| compound | space group | theory | result | experiment |
|---|---|---|---|---|
| lanthanum copper zinc silicide La2CuZn4Si3 | P-4m2, no. 115 | r2SCAN meta-GGA | volume 18.3 Å³/atom | - |
| Mg-Pt-Au compound Mg5PtAu4 | P4/mmm, no. 123 | r2SCAN meta-GGA | mean Bader basin volume (Mg) 5.5 Å³; mean Bader basin volume (Pt) 27.9 Å³; mean Bader basin volume (Au) 28.8 Å³ | - |
| silver cobalt fluoride AgCo2F12 | P-1, no. 2 | r2SCAN+U+rVV10 | elastic constant (C24) 4.0 GPa; elastic constant (C25) 0.2 GPa; elastic constant (C26) -0.2 GPa; elastic constant (C34) -2.3 GPa; elastic constant (C35) 3.9 GPa; elastic constant (C36) -3.8 GPa | - |
| rubidium bismuth protactinium oxide Rb4BiPa3O12 | Im-3m, no. 229 | r2SCAN meta-GGA | field gradient's asymmetry (Pa) 0.00 | - |
| C6H7NS | Pc | r2SCAN+rVV10 | energy above hull 145 meV/atom; cohesive energy 4.76 eV/atom; density 1.40 g/cm³ | - |
| Ba4GeSiS8 | Pmc21, no. 26 | r2SCAN+rVV10 | mean Bader charge (Ba) 1.53 e; mean Bader charge (Ge) 1.43 e; mean Bader charge (Si) 2.73 e; mean Bader charge (S) -1.28 e | - |
| scandium rhodium germanide ScRh2Ge | I4/mmm, no. 139 | r2SCAN meta-GGA | mean Bader basin volume (Sc) 9.3 Å³; mean Bader basin volume (Rh) 17.7 Å³; mean Bader basin volume (Ge) 14.8 Å³ | - |
| spinel magnesium chromite | - | r2SCAN+U | largest spin moment within a sphere 2.44 μB; best other order less best altermagnet -1.7 meV per magnetic atom | ordered moment 2.63 μB (for Cr, 4.2 K) |